Simulation summary

Crystal & Symmetry & Functional & Mean atomic volume [Å³ per atom] \\
\hline
Hf2ZrSiO8 & I-4m2 & LAK & 12.1 \\